LaSF (lanthanum fluorosulfide) in No. 194, (10-10)-oriented surface by DFT-r2SCAN => ionization energy 6.14 eV
LiPaO3 in No. 166, (0001)-oriented surface by r²SCAN+rVV10 => ionization energy 5.64 eV
Mg4ZnS5 in No. 87, (310)-oriented surface by r²SCAN+rVV10 => ionization energy 5.66 eV
CsMgBi in Pnma, (101) surface by r²SCAN+rVV10 => ionization energy 2.39 eV
ZnIr2S4 in No. 62, (101)-oriented surface by DFT-r2SCAN => ionization energy 4.97 eV
GeMoO4 in P21/c, (011) surface by r²SCAN+U => ionization energy 5.63 eV
trirutile magnesium antimonate, (101)-oriented surface by DFT-r2SCAN => ionization energy 7.58 eV
YWSbO6 in No. 19, (010)-oriented surface by DFT-r2SCAN => ionization energy 5.95 eV